First-principles data

Task: estimate the PBE0-D3(BJ)//ωB97X-D3(BJ) result for the gas-phase ion-pair formation e⁻ + LuMe2 → LuMe⁺ + CH3⁻ + e⁻ (remark: not checked against measurements).
Answer: thermochemical threshold at 0 K 8.64 eV

Task: estimate the HSE06 ΔSCF on r2SCAN+rVV10 geometries result for an N atom (in C6H18HfN3; bonded to 2 C and Hf, and to Ga of the surface) of the adsorbed product of the step O-H* + Hf(NMe2)4 → O-Hf(NMe2)3* + HNMe2 on a-InGaZnO$_4$ (6.9 OH/nm²) (adsorbed at an areal density of 0.86/nm²) (remark: its lab check passed, but had no case like this; one small patch, and a learned potential made the glass; the surface is metastable, as it has a lower form; the product may have lower forms).
Answer: N 1s binding energy (referenced to the vacuum level of the adsorbate-free surface, calibrated to one measured line) 403.51 eV

Task: estimate the scalar-relativistic r2SCAN result for an isolated pair of neutral P and Rh atoms (lowest electronic state found, spin-unrestricted).
Answer: ⟨S^2⟩ at 0.5 Å separation 2.01, ⟨S^2⟩ at 0.6 Å separation 0.00, ⟨S^2⟩ at 0.7 Å separation 2.01, ⟨S^2⟩ at 0.8 Å separation 2.02, ⟨S^2⟩ at 0.9 Å separation 2.03 and ⟨S^2⟩ at 1 Å separation 2.02

Task: estimate the r2SCAN+rVV10 result for Mo(C6H6)2 adsorbed on methylated amorphous SiO2 (a model of SiOCH), with 2.8 Si-CH3 and 1.4 OH per nm² (1.45 nm² cell) (remark: not checked against measurements; a structure isn't fully relaxed; one patch of a glass that a learned potential made; the slab may have a lower form).
Answer: molecular E$_{ads}$, negative for exothermic adsorption -0.76 eV

Q: What does r²SCAN give for Ta in an interstitial position in ZB AsGa?
A: The closest tantalum–gallium distance, charge state +2 is 2.64 Å, the closest tantalum–gallium distance, charge state +1 is 2.53 Å and the closest tantalum–gallium distance, charge state 0 is 2.50 Å.

Q: What does HSE06 give for a F–F defect pair (F$_{O}$–F$_{O}$) in monoclinic HfO$_2$ (P2$_1$/c, monoclinic) (ground-state structure at each charge state q) (remark: the pair may not be bound; not checked against measurements)?
A: The ΔE$_f$ (q = +2, E$_F$ = E$_{VBM}$) at a hydrostatic volume change ΔV/V$_0$ = -1.5% is 6 meV, the ΔE$_f$ (q = +2, E$_F$ = E$_{VBM}$) at a hydrostatic volume change ΔV/V$_0$ = +1.5% is -41 meV, the change in defect formation energy at -2% biaxial strain in the (001) plane for charge state +2, with the Fermi level at the VBM is -127 meV, the change in defect formation energy at +2% biaxial strain in the (001) plane for charge state +2, with the Fermi level at the VBM is -17 meV, the formation energy relative to the unstrained crystal at -1% strain under [100] uniaxial stress, charge +2, Fermi energy at the valence band edge is -59 meV and the formation energy relative to the unstrained crystal at +1% strain under [100] uniaxial stress, charge +2, Fermi energy at the valence band edge is 50 meV.

Task: estimate the RPBE//rev-vdW-DF2 result for H loss from adsorbed Mo(NH$_2$)Br to give Mo(NH)Br* and H* on β-Mo$_2$N(001) with Mo/N termination (remark: this method puts whole depositions too far uphill; the program warned about an electronic state).
Answer: reaction energy E$_{rxn}$, non-interacting separate adsorbates 0.02 eV

Task: estimate the r2SCAN+rVV10//rev-vdW-DF2 result for the surface reaction IrF(ads) + H(ads) → Ir(ads) + HF(ads) on Si-terminated IrSi(011) (b < a < c setting) (remark: this method puts whole depositions too far uphill).
Answer: reaction energy E$_{rxn}$, non-interacting separate adsorbates 0.79 eV

Task: estimate the r2SCAN-D4/SMD//B3LYP-D4 with no outer waters result for the aqueous conversion of [Ce(SO4)2(OH)(H2O)5]²⁻ (dodecahedral, doublet, ligand bound by 2 sulfuryl O) to [Ce(SO4)2(OH)(H2O)3]²⁻ (pentagonal bipyramidal, doublet, ligand bound by 3 sulfuryl O) (balanced by liquid water; ligand, in any protonation state: sulfate) (remark: not checked against measurements; Ce's f orbital was held fixed, which can move it by several kJ/mol).
Answer: change in standard Gibbs free energy at 25 °C -8.0 kJ mol⁻¹

Q: What does LC-ωPBE-D3(BJ)/SMD//B3LYP-D4 give for H$_3$PO$_4$-assisted hydrolysis of the Si–N bond of SiF-NH at a corner of the Si$_4$(NH)$_6$ cage (silicon nitride cluster model, other corners H-terminated) in aqueous solution (3 additional explicit water molecules, 1 M etchant, associative pathway, not the lowest path found) (remark: this method missed its lab check; ωB97M-V's Si-N barriers are far below those from measured etch rates)?
A: The overall free-energy barrier ΔG‡ (25 °C, largest climb from the reactants or any earlier minimum) is 13.5 kJ mol⁻¹.

Q: What does ωB97M-V//ωB97X-D3(BJ) give for CI$_2$⁺ formation from gas-phase CFI$_2$ (e⁻ + CFI$_2$ → CI$_2$⁺ + F + 2e⁻) (remark: not checked against measurements)?
A: The thermochemical threshold at 0 K is 12.56 eV.

Q: What does rev-vdW-DF2 give for CH3C adsorbed on Ru(0001) (remark: this method missed its lab check)?
A: The formation energy ΔE$_f$ with respect to gaseous CH$_4$ and H$_2$ is 0.80 eV.

Task: estimate the ωB97X-D3(BJ) result for gaseous MoI3⁺ (triplet, cation of: molybdenum triiodide).
Answer: zero-point energy 0.059 eV

Task: estimate the PBEsol on rescaled r2SCAN geometries (VASP) result for As_N at the (111) intrinsic stacking fault in cubic AlN (F$\bar{4}$3m, cubic) (charge state 0) (remark: not checked against measurements).
Answer: E$_{seg}$ at the site nearest the fault plane, negative for binding 0.240 eV and minimum segregation energy among sites near the fault, negative if attractive -0.062 eV

Task: estimate the r2SCAN+rVV10 result for Pt grown pseudomorphically on clean θ-TaN(0001) with Ta termination (2 ML film) (remark: the slab's magnetism may be an artefact).
Answer: surface work function 5.82 eV, nearest-neighbor distance from the first layer to substrate Ta 2.70 Å, Bader charge per atom in the first layer -0.49 e, unsigned Hirshfeld spin moment per atom in the outermost layer 0.00 μ_B and d-band centre of the outermost atomic layer, referenced to the Fermi energy -1.83 eV

Q: What does B2GP-PLYP-D3(BJ)//ωB97X-D3(BJ) give for gaseous AlI2 (name: aluminium diiodide)?
A: The adiabatic ionization energy is 7.12 eV.